Computed values

(Ca, Ta)-codoped w-GaN with Ca on 4.17% and Ta on 2.08% of cation sites, stress-free, one Ga$_{45}$Ca$_2$TaN$_{48}$ SQS, most favourable unconstrained ferroelectric reversal path identified in a cell of 48 f.u. by r²SCAN+rVV10 (remark: not checked against measurements) => switching barrier 112.7 meV per formula unit
(Ca, V)-codoped w-AlN with Ca on 8.33% and V on 4.17% of cation sites, cell relaxed to zero stress, single Al$_{42}$Ca$_4$V$_2$N$_{48}$ SQS, all units switched together via the layered hexagonal phase by r2SCAN (remark: not checked against measurements) => switching barrier 198.0 meV per formula unit, energy of the reversed state relative to the start, with the dopants left in place 4.3 meV per formula unit, spontaneous polarization (half the charge switched along c) 126.6 μC/cm²
polar orthorhombic (Pca21) HfO$_2$ with Yb on 12.5% of the cation sites and compensating vacancies on 3.12% of the O sites, 0 GPa, one Hf$_{28}$Yb$_4$O$_{62}$ quasirandom supercell, spatially uniform +P to −P switching, cross-plane oxygen motion through Pbcm by PBEsol (remark: not checked against measurements) => switching barrier 177.9 meV per formula unit, energy of the reversed state relative to the start, with the dopants left in place 16.7 meV per formula unit, spontaneous polarization (half the charge switched along c) 69.8 μC/cm²
polar orthorhombic (Pca21) ZrO$_2$ with Ca on 6.25% of the cation sites and compensating vacancies on 3.12% of the O sites, stress-free, one Zr$_{30}$Ca$_2$O$_{62}$ SQS, most favourable unconstrained ferroelectric reversal path identified in a cell of 32 f.u. by r²SCAN+rVV10 (remark: not checked against measurements; the polar phase is strongly distorted) => switching barrier 20.8 meV per formula unit
HfO$_2$ in the polar orthorhombic phase (space group Pca2_1, No. 29) with uncompensated V_O on 1.56% of O sites, (111) film at 0% biaxial strain, Hf32O63 cell, uniform polarization reversal with the polar and spacer layers swapping roles by r2SCAN (remark: not checked against measurements; another path to the same state is lower) => switching barrier 75.1 meV per formula unit
wurtzite GaN alloyed with Yb at 4.17% of the cation sites, cell relaxed to zero stress, single Ga$_{46}$Yb$_2$N$_{48}$ SQS, all units switched together via the layered hexagonal phase by LDA (remark: not checked against measurements) => switching barrier 448.4 meV per formula unit, energy of the reversed state relative to the start, with the dopants left in place 0.0 meV per formula unit, spontaneous polarization (half the charge switched along c) 134.0 μC/cm²
orthorhombic Pca2₁ HfO$_2$, (101) film, biaxial strain ε = +2%, uniform switching, oxygen passing through the cation planes via the Pbcm structure by HSE06 on r²SCAN+rVV10 geometries (remark: not checked against measurements) => switching barrier 226.1 meV per formula unit
Hf$_{0.25}$Zr$_{0.75}$O$_2$ in the polar orthorhombic phase (space group Pca2_1, No. 29) with uncompensated V_O on 1.56% of O sites, stress-free, one SQS (Zr$_{24}$Hf$_8$O$_{63}$), homogeneous switching, polar layers become spacers and spacers become polar by HSE06 on r²SCAN+rVV10 geometries (remark: not checked against measurements) => switching barrier 48.5 meV per formula unit
polar orthorhombic (Pca21) Hf0.5Zr0.5O2 with Gd on 6.25% of the cation sites, Sc on 6.25% of the cation sites and compensating vacancies on 3.12% of the O sites, stress-free, one quasi-random Hf14Zr14Gd2Sc2O62 cell, uniform polarization reversal with the polar and spacer layers swapping roles by HSE06 on r²SCAN+rVV10 geometries (remark: not checked against measurements; the polar phase is strongly distorted) => switching barrier 34.8 meV per formula unit
polar orthorhombic (Pca21) HfO$_2$ with Lu on 3.12% of the cation sites and Nb on 3.12% of the cation sites, stress-free, one SQS (Hf$_{30}$LuNbO$_{64}$), homogeneous switching, polar layers become spacers and spacers become polar by LDA (remark: not checked against measurements; another path to the same state is lower) => switching barrier 130.7 meV per formula unit
wurtzite Al$_{0.67}$Sc$_{0.33}$N alloyed with B at 16.7% of the cation sites, (0001) film, -3% biaxial strain, Al$_{24}$Sc$_{16}$B$_8$N$_{48}$ SQS cell, homogeneous polarization switching via the h-BN-like structure by HSE06 on r²SCAN+rVV10 geometries (remark: not checked against measurements) => switching barrier 290.3 meV per formula unit
polar Pca2₁ phase of Hf$_{0.5}$Zr$_{0.5}$O$_2$ with 6.25 cat.% Y and F on 3.12% of anion sites, σ = 0, Hf$_{15}$Zr$_{15}$Y$_2$O$_{62}$F$_2$ SQS (one configuration), homogeneous P reversal through P4_2/nmc by PBEsol (remark: not checked against measurements) => switching barrier 57.5 meV per formula unit, energy of the reversed state relative to the start, with the dopants left in place 11.3 meV per formula unit, spontaneous polarization (half the charge switched along c) 50.7 μC/cm²
polar orthorhombic (Pca21) ZrO$_2$ with Ca on 3.12% of the cation sites and compensating vacancies on 1.56% of the O sites, (001)-oriented film at -2% epitaxial strain, biaxial, one Zr$_{31}$CaO$_{63}$ special quasirandom structure, uniform switching in which polar layers become spacers and vice versa by PBEsol (remark: not checked against measurements) => switching barrier 44.0 meV per formula unit, energy of the reversed state relative to the start, with the dopants left in place 23.7 meV per formula unit, spontaneous polarization (half the charge switched along c) 55.4 μC/cm²
polar orthorhombic (Pca21) HfO$_2$ with Al on 6.25% of the cation sites and compensating vacancies on 1.56% of the O sites, Hf$_{30}$Al$_2$O$_{63}$ SQS (one configuration), (001) film strained biaxially by +1%, collective polarization reversal, o-t-o path by HSE06 on r²SCAN+rVV10 geometries (remark: not checked against measurements; the tetragonal structure is no minimum here, so the path may pass by others) => switching barrier 41.8 meV per formula unit
polar orthorhombic (Pca21) HfO$_2$ with La on 6.25% of the cation sites and W on 3.12% of the cation sites, σ = 0, Hf$_{29}$La$_2$WO$_{64}$ SQS (one configuration), homogeneous P reversal through P4_2/nmc by r2SCAN (remark: not checked against measurements) => switching barrier 52.9 meV per formula unit, energy of the reversed state relative to the start, with the dopants left in place -10.3 meV per formula unit, spontaneous polarization (half the charge switched along c) 49.1 μC/cm²
polar orthorhombic (Pca21) Hf0.5Zr0.5O2 with Ca on 3.12% of the cation sites and compensating vacancies on 1.56% of the O sites, (111) film at +2% biaxial strain, one quasi-random Zr16Hf15CaO63 cell, uniform polarization reversal with oxygen crossing the cation planes, through Pbcm by r2SCAN (remark: not checked against measurements) => switching barrier 166.5 meV per formula unit, energy of the reversed state relative to the start, with the dopants left in place -1.5 meV per formula unit, spontaneous polarization (half the charge switched along c) 71.1 μC/cm²
polar orthorhombic (Pca21) Hf$_{0.5}$Zr$_{0.5}$O$_2$ with Sc on 12.5% of the cation sites and Nb on 12.5% of the cation sites, 0 GPa, one Hf$_{12}$Zr$_{12}$Sc$_4$Nb$_4$O$_{64}$ quasirandom supercell, spatially uniform +P to −P switching, cross-plane oxygen motion through Pbcm by r2SCAN (remark: not checked against measurements) => switching barrier 143.8 meV per formula unit, energy of the reversed state relative to the start, with the dopants left in place 1.5 meV per formula unit, spontaneous polarization (half the charge switched along c) 68.9 μC/cm²
Mg-doped wurtzite ZnO with Mg on 25% of cation sites, filling adjacent (0001) planes one after another, stress-free Zn$_{36}$Mg$_{12}$O$_{48}$ supercell, lowest-barrier unconstrained polarization reversal pathway found in 48 f.u. by PBEsol (remark: not checked against measurements) => switching barrier 55.4 meV per formula unit
wurtzite Al$_{0.67}$Sc$_{0.33}$N alloyed with Ga at 8.33% of the cation sites, (0001) film, +3% biaxial strain, Al$_{28}$Sc$_{16}$Ga$_4$N$_{48}$ SQS cell, homogeneous polarization switching via the h-BN-like structure by LDA (remark: not checked against measurements) => switching barrier 44.7 meV per formula unit, energy of the reversed state relative to the start, with the dopants left in place 3.3 meV per formula unit
polar orthorhombic (Pca21) ZrO2 with In on 3.12% of the cation sites and Nb on 3.12% of the cation sites, stress-free, one quasi-random Zr30InNbO64 cell, uniform polarization reversal through the tetragonal structure by r²SCAN+rVV10 (remark: not checked against measurements) => switching barrier 39.4 meV per formula unit, energy of the reversed state relative to the start, with the dopants left in place -0.8 meV per formula unit, spontaneous polarization (half the charge switched along c) 53.5 μC/cm²
(Mg, Si)-codoped w-GaN with Mg on 16.7% and Si on 16.7% of cation sites, cell relaxed to zero stress, single Ga$_{32}$Mg$_8$Si$_8$N$_{48}$ SQS, all units switched together via the layered hexagonal phase by LDA (remark: not checked against measurements) => switching barrier 404.8 meV per formula unit, energy of the reversed state relative to the start, with the dopants left in place 2.7 meV per formula unit, spontaneous polarization (half the charge switched along c) 136.7 μC/cm²
wurtzite GaN alloyed with Lu at 8.33% of the cation sites, (0001) film under +1% biaxial strain, one quasirandom Ga$_{44}$Lu$_4$N$_{48}$ supercell, lowest of the unconstrained polarization-reversal paths found, 48 f.u. reversed by r²SCAN+rVV10 (remark: not checked against measurements) => switching barrier 102.2 meV per formula unit
Pca2₁ ZrO$_2$ with Ce on 12.5% of the cation sites, clustered on neighbouring sites, zero stress, Zr$_{28}$Ce$_4$O$_{64}$ supercell, homogeneous switching via Pbcm with O atoms crossing the cation planes by HSE06 on r²SCAN+rVV10 geometries (remark: not checked against measurements) => switching barrier 165.4 meV per formula unit
Pca2₁ Hf$_{0.5}$Zr$_{0.5}$O$_2$ with 12.5% Te on the cation sites, stress-free, one Hf$_{14}$Zr$_{14}$Te$_4$O$_{64}$ SQS, most favourable unconstrained ferroelectric reversal path identified in a cell of 32 f.u. by HSE06 on r²SCAN+rVV10 geometries (remark: not checked against measurements) => switching barrier 58.8 meV per formula unit
polar orthorhombic (Pca21) Hf0.5Zr0.5O2 with Gd on 6.25% of the cation sites and compensating vacancies on 1.56% of the O sites, (111) film at -2% biaxial strain, one quasi-random Hf15Zr15Gd2O63 cell, lowest unconstrained path found for polarization reversal in 32 formula units by PBEsol (remark: not checked against measurements) => switching barrier 30.7 meV per formula unit
wurtzite AlN alloyed with Y at 16.7% of the cation sites, (0001) film under +2% biaxial strain, one quasirandom Al$_{40}$Y$_8$N$_{48}$ supercell, lowest of the unconstrained polarization-reversal paths found, 48 f.u. reversed by PBEsol (remark: not checked against measurements) => switching barrier 56.2 meV per formula unit
wurtzite GaN alloyed with Sc at 25% of the cation sites, (0001) film under -2% biaxial strain, one quasirandom Ga$_{36}$Sc$_{12}$N$_{48}$ supercell, lowest of the unconstrained polarization-reversal paths found, 48 f.u. reversed by r2SCAN (remark: not checked against measurements) => switching barrier 96.8 meV per formula unit
wurtzite AlN with B on 16.7% of the cation sites, (0001) film at +2% biaxial strain, one quasi-random Al40B8N48 cell, uniform polarization reversal through the layered hexagonal structure by LDA (remark: not checked against measurements) => switching barrier 284.9 meV per formula unit, energy of the reversed state relative to the start, with the dopants left in place 1.5 meV per formula unit
polar Pca2₁ phase of HfO$_2$ with 6.25 cat.% Ta and N on 3.12% of anion sites, stress-free, one SQS (Hf$_{30}$Ta$_2$O$_{62}$N$_2$), homogeneous switching, polar layers become spacers and spacers become polar by PBEsol (remark: not checked against measurements) => switching barrier 84.0 meV per formula unit, energy of the reversed state relative to the start, with the dopants left in place 10.1 meV per formula unit, spontaneous polarization (half the charge switched along c) 55.3 μC/cm²
polar orthorhombic (Pca21) Hf0.5Zr0.5O2 with Ga on 6.25% of the cation sites, Sc on 6.25% of the cation sites and compensating vacancies on 3.12% of the O sites, stress-free, one quasi-random Hf14Zr14Ga2Sc2O62 cell, uniform polarization reversal with the polar and spacer layers swapping roles by r2SCAN (remark: not checked against measurements; a more distorted form of the stress-free polar phase is lower) => switching barrier 54.5 meV per formula unit, energy of the reversed state relative to the start, with the dopants left in place 39.8 meV per formula unit, spontaneous polarization (half the charge switched along c) 40.4 μC/cm²
polar orthorhombic (Pca21) Hf$_{0.5}$Zr$_{0.5}$O$_2$ with Mg on 3.12% of the cation sites and compensating vacancies on 1.56% of the O sites, (111) layer under equibiaxial strain of -2%, one Zr$_{16}$Hf$_{15}$MgO$_{63}$ special quasi-random cell, domain-wall-free switching through Pbcm with oxygen displaced across the cation layers by r²SCAN+rVV10 (remark: not checked against measurements) => switching barrier 131.0 meV per formula unit, energy of the reversed state relative to the start, with the dopants left in place 1.5 meV per formula unit, spontaneous polarization (half the charge switched along c) 65.0 μC/cm², spontaneous polarization (normal to the film) 38.8 μC/cm²
polar orthorhombic (Pca21) Hf0.5Zr0.5O2 with C on 3.12% of the cation sites, stress-free, one quasi-random Zr16Hf15CO64 cell, lowest unconstrained path found for polarization reversal in 32 formula units by r²SCAN+rVV10 (remark: not checked against measurements) => switching barrier 70.1 meV per formula unit